First-principles data

orthorhombic Y$_{2}$TiO$_{5}$ (Pnma), $\mathrm{Y_{i}}$ by hybrid DFT (HSE06) (remark: further charges may be stable) → ε(2+/1+) − E$_{v}$ 4.06 eV, E$_{c}$ − ε(2+/1+) 1.12 eV